Simulation summary

MgBe7C4 (space group P-43m); SG4; volume per atom 7.5 Å^3/atom
ordered Ba0.75Sr0.25 (space group Cmcm); HISS; DOS near EF (about ±0.4 eV) 1.257 states/eV per atom
Pd3CuO6 (space group R3), neutral Cu on the Pd site (site 1 of 3), 40-atom supercell; BEEF-vdW; DOS near EF (about ±0.4 eV) 0.566 states/eV per atom
YScIrZn, (110) film, about 10 Å thick, with Zr for the outermost Sc; DFT-PBEsol; vacuum work function 3.44 eV
InB5P3As3 (space group Cm), Te substituting for As (next to 3 B and 1 In), 1 in 9; r²SCAN-L; DOS near EF (about ±0.4 eV) 0.186 states/eV per atom
In3P2As (space group P6_3mc); PET-OMat-S (machine-learned potential); volume per atom 27.5 Å^3/atom
NbSe2IBr (space group P-1), ultrathin sheet, 4L; HSE06+D3(BJ) (remark: doubtful); hole effective mass mh* harmonically averaged over directions 1.964 m0
SrLaCuSe3 (space group P2_1/m), (010) face, 10.3 Å thick layer; optB88-vdW; VBM depth below vacuum 4.94 eV
PbSnSSe (space group Pm); GAM; theoretical band gap 0.74 eV
CuGe2P3 (space group Cc), Si substituting for Ge (site 1 of 2), 1 in 12; DFT-PBEsol; theoretical E_LUMO − E_HOMO 0.031 eV
zinc-blende ZnS (space group F-43m), Pd substituting for Zn, 1 in 16; DFT-r2SCAN; a-axis length 5.397 angstrom; ⟨dNN⟩ (dopant site, 4-fold coordination) 2.401 angstrom; ΔV/V (per-atom volumes) 0.466 %
Pd2Sn3 (space group P6_3/mmc); PBEsol+DMFT; max. long-lived d moment (PM state) 0.018 μB; largest equal-time local magnetic moment of any d shell 0.708 μB; quasiparticle mass renormalization 1.008
ordered In0.2Ga0.8As0.2Sb0.8 (space group R3m); PET-OMat-S (machine-learned potential) (remark: without LO-TO splitting); ω_max(Γ) 232 cm⁻¹
Fe2Sb3 (space group R-3c); DFT-PBEsol; volume per atom 18.7 Å^3/atom
Co2Pd2Ni (space group I4mm); MACE-MPA-0 (machine-learned potential); softest optical mode frequency at q = 0 (negative if unstable) 95.23 cm⁻¹
La2NiSb (space group Pnma); DFT-HSE06; DOS near EF (about ±0.4 eV) 0.610 states/eV per atom